With DFT (r2SCAN), we obtain for a (110)-oriented CuSn2 surface (Fm-3m, No. 225) (11.3 Å thick film) an average nearest-neighbor distance of 2.719 Å, a slab thickness between the outermost nuclei of 9.199 Å and a shortest interatomic contact of 2.624 Å.